{"compound": "monoclinic HfO2", "space_group": "P21/c", "system": "Nb on Hf's site next to Sn on Hf's site", "method": "HSE", "metastable transition level above valence band (0/-1) [eV]": 4.56, "metastable transition level below conduction band (0/-1) [eV]": 1.13, "metastable transition level above valence band (-1/-2) [eV]": 4.42, "metastable transition level below conduction band (-1/-2) [eV]": 1.26}
{"compound": "m-ZrO2", "system": "Zr-site Sc complexed with an interstitial F atom", "method": "PBE0", "remark": "Sc_Zr–F_i can rearrange into a lower defect", "metastable transition level above valence band (-1/-2) [eV]": 1.85}
{"compound": "monoclinic Ga2O3", "system": "O self-interstitial complexed with the O self-interstitial", "method": "HSE", "metastable transition level above valence band (-1/-2) [eV]": 2.55, "metastable transition level below conduction band (-1/-2) [eV]": 1.63}
{"compound": "theta-Al2O3", "system": "O-site N complexed with O-site N", "method": "HSE", "metastable transition level above valence band (-1/-2) [eV]": 3.35, "metastable transition level below conduction band (-1/-2) [eV]": 3.22}
{"compound": "hafnium zirconium oxide (HfZrO4)", "space_group": "Pc", "system": "Hf-site Mg complexed with an interstitial H atom, alloy in an ordered configuration", "method": "HSE", "metastable transition level above valence band (0/-1) [eV]": 0.87, "metastable transition level below conduction band (0/-1) [eV]": 4.71, "metastable transition level above valence band (-2/-3) [eV]": 3.28, "metastable transition level below conduction band (-2/-3) [eV]": 2.31}